Relaxed structures from a DFT study of interstitial C near the interface of SiO2 on 4H-SiC(1-100)

They can include metastable forms and reference structures, such as a clean host or a free molecule. Learned potentials proposed many of the starting structures, and made any amorphous part.

A periodic cell (C161H8O138Si224), relaxed in HSE06:
531
Lattice="12.3112 10.0772 0 -12.3112 10.0772 0 -0.1149 0.7693 25.09" pbc="T T T"
C -1.637 17.078 0.1
Si -4.683 5.175 0.208
Si 4.507 5.29 0.205
C -4.54 7.082 0.2
C -7.7 7.197 0.152
C 4.578 7.188 0.172
H -9.277 10.03 0.176
H 3.029 10.018 0.193
Si 4.53 15.359 0.186
C 1.498 17.248 0.222
Si 1.465 5.295 0.334
C 1.452 7.178 0.278
Si -1.574 15.19 0.308
Si -4.703 15.258 0.251
Si 1.486 15.357 0.311
Si -1.569 5.15 0.385
C -1.574 7.041 0.401
C 7.646 7.097 0.361
Si 3.013 2.785 1.133
Si 9.227 7.741 1.145
Si -9.256 7.761 1.127
Si -6.145 7.778 1.056
Si 3.033 7.763 1.134
Si 3.022 12.861 1.135
C -3.164 14.641 1.146
C -6.251 14.66 1.082
C 6.074 14.664 1.07
Si -0.086 17.807 1.057
Si -0.026 2.644 1.165
C -3.165 4.55 1.16
C -0.019 4.53 1.195
C 3.019 4.674 1.207
Si -3.104 7.766 1.216
Si -0.046 7.763 1.222
Si 6.062 7.766 1.174
C -9.277 9.629 1.199
C -0.098 9.645 1.224
C 3.023 9.634 1.222
C 9.182 9.644 1.178
C -6.152 9.663 1.177
C -3.133 9.663 1.207
C 6.133 9.655 1.176
Si -0.031 12.735 1.169
Si -6.228 12.775 1.163
Si -3.143 12.786 1.249
Si 6.082 12.779 1.163
C -0.023 14.631 1.171
C 3.033 14.755 1.191
C -0.103 19.691 1.174
Si -3.129 2.708 1.251
C 1.514 2.075 2.034
Si -10.831 10.256 2.035
Si -7.731 10.283 2.032
Si 4.568 10.286 2.046
C -7.774 12.181 2.017
C 1.514 12.174 2.038
C 4.538 12.185 2.028
C -1.574 2.075 2.083
Si -4.658 10.275 2.111
Si -1.603 10.273 2.119
Si 1.483 10.277 2.057
Si 7.646 10.261 2.092
Si 10.711 10.258 2.095
C -4.691 12.173 2.087
C -1.583 12.171 2.086
C 7.627 12.16 2.073
Si -6.207 5.224 2.885
Si -3.139 5.218 2.936
Si 6.089 5.222 2.908
C -6.168 7.123 2.857
C 3.036 7.141 2.938
C 6.099 7.12 2.933
Si -3.133 15.301 2.927
Si -0.043 15.287 2.938
C -3.108 17.196 2.917
C -0.062 17.184 2.868
C 3.045 17.218 2.913
Si -0.037 5.201 2.966
Si 3.03 5.255 2.966
C -3.112 7.114 2.965
C -0.039 7.102 2.974
Si 3.037 15.331 2.951
Si -1.577 2.703 3.842
Si 1.5 2.703 3.819
C -4.677 4.596 3.811
C -1.593 4.591 3.829
C 4.568 4.599 3.824
Si -4.657 7.741 3.821
Si 7.653 7.742 3.814
Si -7.717 7.756 3.782
Si 1.501 7.75 3.842
Si 4.566 7.757 3.83
C -10.828 9.632 3.813
C -7.728 9.643 3.809
C 1.486 9.641 3.837
C 4.576 9.646 3.827
Si -7.756 12.787 3.809
Si -4.67 12.791 3.843
Si -1.581 12.788 3.845
Si 1.5 12.792 3.82
Si 4.558 12.792 3.811
Si 7.642 12.784 3.835
C -4.673 14.682 3.811
C -1.591 14.675 3.82
C 1.497 14.683 3.837
C 4.576 14.684 3.811
Si -1.573 17.813 3.816
Si 1.487 17.824 3.787
C 1.5 4.593 3.855
Si -1.575 7.737 3.856
C -4.655 9.63 3.861
C -1.589 9.627 3.872
C 7.656 9.627 3.85
C 10.725 9.622 3.85
Si -0.043 0.185 4.719
C -0.04 2.081 4.714
Si -9.279 10.26 4.695
Si -6.2 10.269 4.714
Si -3.12 10.265 4.746
Si -0.043 10.267 4.734
Si 3.031 10.269 4.713
Si 6.111 10.267 4.715
Si 9.194 10.261 4.733
C -9.282 12.155 4.703
C -6.211 12.162 4.697
C -3.122 12.163 4.725
C -0.041 12.165 4.715
C 3.028 12.165 4.706
C 6.102 12.16 4.695
C 9.191 12.157 4.719
Si -4.662 5.228 5.592
Si -1.584 5.227 5.605
Si 1.495 5.227 5.627
Si 4.574 5.229 5.599
C -7.723 7.127 5.569
C -4.654 7.12 5.595
C -1.577 7.118 5.624
C 1.501 7.122 5.624
C 4.578 7.125 5.605
C 7.665 7.122 5.59
Si -4.659 15.309 5.593
Si -1.582 15.307 5.596
Si 1.493 15.308 5.611
Si 4.578 15.308 5.585
C -1.573 17.197 5.594
C 1.492 17.201 5.582
Si -0.045 2.708 6.485
Si 3.029 2.705 6.473
C -3.117 4.596 6.485
C -0.053 4.597 6.504
C 3.04 4.596 6.504
Si -6.189 7.748 6.473
Si -3.115 7.746 6.498
Si -0.042 7.744 6.513
Si 3.044 7.745 6.504
Si 6.126 7.748 6.479
C -9.278 9.632 6.473
C -6.191 9.635 6.482
C -3.109 9.635 6.512
C -0.042 9.633 6.506
C 3.034 9.634 6.49
C 6.123 9.635 6.486
C 9.205 9.634 6.502
Si -6.198 12.785 6.463
Si -3.112 12.787 6.496
Si -0.046 12.788 6.486
Si 3.029 12.787 6.474
Si 6.115 12.783 6.46
Si 9.2 12.784 6.493
C -6.199 14.673 6.469
C -3.113 14.676 6.484
C -0.052 14.677 6.496
C 3.04 14.678 6.491
C 6.109 14.671 6.465
Si -3.109 17.824 6.488
Si -0.042 17.822 6.491
Si 3.043 17.821 6.468
C -0.041 19.709 6.492
C -7.734 12.157 7.325
C 4.577 12.157 7.324
C -1.57 2.089 7.395
C 1.485 2.08 7.357
Si -10.816 10.263 7.37
Si -7.735 10.261 7.35
Si -4.651 10.267 7.374
Si -1.57 10.269 7.402
Si 1.495 10.265 7.383
Si 4.579 10.262 7.358
Si 7.664 10.265 7.372
Si 10.743 10.268 7.394
C -4.657 12.16 7.353
C -1.571 12.168 7.397
C 1.485 12.16 7.358
C 7.655 12.158 7.351
C -6.175 7.118 8.241
C 6.142 7.119 8.248
Si -6.194 15.305 8.236
Si 6.114 15.304 8.231
Si -3.11 5.23 8.264
Si -0.058 5.227 8.285
Si 3.045 5.224 8.289
C -3.109 7.123 8.273
C -0.046 7.12 8.296
C 3.054 7.119 8.286
Si -3.107 15.309 8.262
Si -0.057 15.305 8.277
Si 3.045 15.303 8.276
C -3.105 17.201 8.266
C -0.046 17.198 8.278
C 3.051 17.197 8.258
Si 1.478 2.698 9.125
C -4.663 4.596 9.092
Si -7.698 7.734 9.134
Si 4.62 7.734 9.149
C -10.818 9.63 9.148
C -7.723 9.617 9.114
C -4.637 9.635 9.143
C 4.59 9.617 9.124
C 7.677 9.635 9.144
Si -7.726 12.784 9.076
Si -4.654 12.787 9.119
Si 1.478 12.776 9.124
Si 4.585 12.783 9.075
Si 7.657 12.786 9.117
C -4.66 14.675 9.094
C 1.482 14.667 9.143
Si 1.505 17.822 9.144
Si -1.565 2.714 9.184
C -1.591 4.606 9.211
C 1.48 4.588 9.151
C 4.603 4.596 9.167
Si -1.589 7.75 9.189
Si 1.505 7.744 9.161
Si -4.644 7.75 9.152
Si 7.672 7.75 9.155
C -1.561 9.639 9.18
C 1.493 9.631 9.161
C 10.753 9.639 9.173
Si -1.566 12.792 9.184
C -1.588 14.684 9.207
C 4.6 14.673 9.16
Si -1.585 17.827 9.181
C -9.267 12.124 9.903
C -6.208 12.149 9.95
C 3.045 12.124 9.903
C 6.103 12.148 9.948
Si -9.258 10.228 9.998
Si 3.053 10.228 10.01
Si -6.19 10.266 9.986
Si -3.101 10.275 10.046
Si 6.125 10.265 9.991
Si 9.214 10.275 10.043
C -3.121 12.158 10.015
C 9.19 12.157 10.014
C -0.021 2.098 10.107
Si -0.029 10.272 10.09
C -0.021 12.176 10.106
Si -0.027 20.348 10.082
Si -4.666 5.236 10.836
Si -4.663 15.314 10.84
Si 1.476 5.235 10.918
C -7.648 7.115 10.919
C -4.635 7.135 10.935
C 1.513 7.126 10.936
C 4.671 7.117 10.935
C 7.681 7.135 10.942
Si 1.479 15.313 10.908
C 1.514 17.204 10.921
Si 4.647 5.222 10.978
Si -1.598 5.258 11.017
C -1.606 7.152 10.996
Si -1.596 15.335 11.013
Si 4.646 15.299 10.969
C -1.604 17.229 10.989
Si -9.279 12.776 11.599
Si 3.032 12.779 11.597
C 3.031 4.585 11.732
Si -6.245 12.755 11.7
Si 6.065 12.756 11.697
C 3.032 14.667 11.728
C -3.193 4.564 11.772
Si 3.109 7.696 11.77
Si -6.139 7.807 11.829
Si -0.034 7.764 11.812
Si 6.181 7.809 11.848
C -9.238 9.569 11.777
C 3.071 9.569 11.794
C -6.176 9.68 11.75
C -3.093 9.698 11.837
C 6.139 9.681 11.758
C 9.223 9.698 11.834
Si -3.103 12.763 11.784
Si 9.208 12.763 11.782
C -6.104 14.628 11.849
C -3.191 14.642 11.773
C 6.205 14.628 11.843
Si -0.032 17.838 11.803
Si 3.107 17.774 11.758
Si -0.015 2.752 11.923
C -0.051 4.649 11.928
Si -3.144 7.822 11.875
C -0.02 9.628 11.89
Si -0.016 12.831 11.919
C -0.047 14.726 11.918
Si -3.137 17.899 11.879
C -0.016 19.702 11.88
C 1.616 2.051 12.648
Si -7.722 10.28 12.633
Si 4.591 10.284 12.642
C 1.615 12.136 12.645
C -7.798 12.168 12.57
C -4.709 12.201 12.623
C 4.513 12.172 12.569
C 7.602 12.203 12.618
C -1.578 2.086 12.709
Si -10.735 10.223 12.68
Si 1.569 10.231 12.694
Si -4.667 10.335 12.661
Si 7.65 10.339 12.661
C -1.579 12.166 12.709
Si -1.552 10.294 12.796
Si 10.766 10.291 12.789
O -3.614 4.944 13.123
O -3.611 15.025 13.125
O 3.286 6.914 13.214
O 3.281 17.003 13.209
O -0.077 7.102 13.31
O -0.078 17.174 13.301
Si 2.988 5.328 13.436
Si 2.991 15.413 13.431
O -5.93 7.515 13.46
O 6.407 7.53 13.483
O -3.35 7.573 13.506
Si -5.148 14.525 13.506
Si 7.159 14.522 13.5
O -3.33 17.66 13.515
Si 0.081 5.508 13.616
Si 0.087 15.58 13.604
H -1.649 2.478 13.733
H -1.649 12.561 13.731
O 2.129 2.523 13.928
O 2.127 12.616 13.922
O -4.993 12.914 13.861
O 7.315 12.912 13.857
H -7.684 9.83 14.038
H 4.633 9.839 14.049
Si -8.541 12.852 14.106
Si 3.769 12.86 14.103
O 1.565 5.243 14.18
O -10.543 9.723 14.21
O -4.71 9.737 14.178
O 1.73 9.766 14.237
O 7.623 9.754 14.183
O 1.57 15.331 14.176
O 4.006 4.399 14.304
Si -4.66 8.112 14.337
O 4.008 14.484 14.301
Si 7.681 8.131 14.358
O -1.491 9.836 14.372
O 10.846 9.819 14.36
O -5.657 5.117 14.84
O -0.912 5.104 14.822
O -0.901 15.145 14.801
O -5.642 15.198 14.851
O -8.079 12.155 15.461
O 4.227 12.153 15.453
O 2.816 7.756 15.666
Si 1.78 9.01 15.664
O 2.855 17.821 15.728
Si 1.823 19.079 15.651
O -4.652 7.853 15.935
O 0.255 8.53 15.949
Si -1.113 9.406 15.895
O 0.301 18.597 15.939
Si -1.056 19.487 15.878
O 7.721 7.903 15.966
Si -0.932 4.69 16.385
O 5.085 6.396 16.418
Si -0.939 14.734 16.364
Si -6.179 15.24 16.369
Si 6.151 15.22 16.369
O -1.24 3.103 16.455
O -7.177 6.402 16.452
O -1.257 13.151 16.452
O -2.335 8.657 16.609
O -2.249 18.735 16.633
O -9.968 10.092 16.744
Si -8.259 7.525 16.811
Si 3.996 7.52 16.765
O 2.315 10.054 16.796
O -0.794 10.678 16.818
O 11.597 10.707 16.757
Si -8.07 12.905 16.894
Si 4.239 12.89 16.892
O 5.519 13.848 16.943
O -6.788 13.858 16.945
O 4.669 9.003 17.018
O 2.984 3.825 17.059
O 0.501 4.934 17.135
O -2.13 5.441 17.144
O -7.623 9.024 17.066
O 2.988 13.899 17.059
O 0.485 14.975 17.137
O -2.156 15.499 17.076
O -4.827 5.229 17.227
Si -3.786 8.355 17.253
Si 8.617 8.358 17.285
O -4.866 15.374 17.253
Si -0.575 2.034 17.466
Si -0.584 12.096 17.476
Si -8.655 10.14 17.704
Si 3.664 10.109 17.713
O 0.97 12.472 17.698
O 0.955 2.447 17.778
Si 1.587 3.94 17.838
Si 1.577 13.967 17.818
O -8.072 11.639 17.909
O 4.233 11.619 17.897
Si -3.484 5.514 18.025
O -4.474 9.648 18.01
Si -3.479 15.596 17.995
O 3.199 7.115 18.118
O 8.047 9.647 18.125
O 3.335 17.181 18.204
O -3.635 7.126 18.337
O -3.558 17.196 18.351
O -1.293 2.078 18.907
O -1.229 12.23 18.943
O -3.4 14.434 19.135
O -3.418 4.35 19.174
O 3.376 9.538 19.201
O -9.034 9.581 19.18
O 1.897 14.359 19.349
O 1.928 4.384 19.351
Si 3.47 7.934 19.495
Si -8.828 8.008 19.538
Si -4.211 10.229 19.542
O -2.643 9.806 19.649
Si 8.101 10.152 19.698
O 5.025 7.536 19.807
O -4.346 11.893 19.848
O 8.003 11.823 19.899
O -7.324 7.791 20.064
O 9.558 9.598 20.192
O -0.303 18.311 20.231
O -0.472 8.224 20.329
Si 8.633 13.32 20.365
Si -3.68 13.378 20.354
Si -0.949 2.192 20.489
O 2.244 7.588 20.477
O -5.196 9.342 20.533
O 6.92 9.349 20.506
Si -0.971 12.26 20.541
O 2.321 17.632 20.535
Si 1.29 4.39 20.835
Si -1.542 9.386 20.755
Si 1.295 14.402 20.845
O 0.272 3.143 20.908
Si -1.324 19.416 20.891
O 0.479 5.785 21.018
Si 6.014 8.056 20.996
O 11.713 10.778 21.006
O 0.267 13.172 21.008
O 0.505 15.819 20.982
Si 0.809 17.407 21.03
O -2.297 2.829 21.108
Si 0.747 7.386 21.052
Si -6.11 8.084 21.08
O -0.726 10.753 21.075
O -2.327 12.926 21.116
O -5.304 6.689 21.284
O 7.014 6.834 21.442
O 7.858 14.252 21.483
O -4.376 14.4 21.467
O -2.525 8.931 21.946
O 2.496 14.219 21.946
O 2.47 4.169 21.954
O 4.817 8.365 22.051
Si -4.456 5.643 22.201
Si -4.371 15.842 22.246
O -3.019 6.412 22.402
O -1.553 18.823 22.366
O -6.823 8.354 22.503
O 0.713 7.904 22.567
O -2.896 16.559 22.561
O 0.781 17.868 22.574
Si -2.878 7.887 23.091
O -9.348 9.041 23.134
O 2.9 9.125 23.34
Si -2.345 17.895 23.364
Si 2.746 4.521 23.509
O 6.467 8.713 23.532
O 8.573 8.704 23.462
Si 2.761 14.571 23.503
Si -7.811 8.944 23.612
Si 4.511 8.948 23.553
Si 1.449 18.86 23.64
O -4.977 5.467 23.738
Si 1.384 8.819 23.699
O -11.591 10.256 23.675
O 0.678 10.296 23.702
O -7.322 10.503 23.744
O 4.926 10.557 23.702
O 4.096 5.42 23.789
O 4.097 15.496 23.772
O -4.939 15.627 23.761
O 1.456 5.421 23.928
O -4.264 8.243 23.92
O 10.468 10.947 23.905
O -4.676 10.988 23.885
O -1.857 10.958 23.92
O 7.615 11.078 23.911
O 1.459 15.46 23.916
H -1.632 5.502 24.067
O -1.619 8.12 24.089
C 7.493 8.414 24.115
H -1.604 15.324 24.071
Si -0.345 1.032 24.561
O 2.851 3.267 24.578
Si -0.371 11.118 24.596
Si -6.143 11.211 24.579
Si 6.109 11.225 24.563
Si -3.265 11.298 24.636
Si 9.055 11.322 24.623
O 2.867 13.333 24.583
O -0.098 2.644 24.773
O -0.123 12.734 24.788
O -6.359 12.818 24.771
O 5.907 12.829 24.777
O -3.259 12.919 24.84
O 9.11 12.937 24.835
